Computed values

We ran r2SCAN+rVV10 on ZnGa2Se4 (P-42m, no. 111) and found that its formation energy is -0.75 eV atom⁻¹. When Y2CuSi3 (P-6m2) is calculated with phonons alone in PBEsol, at 300 K, the electron mean free path at 300 K is 7.3 nm.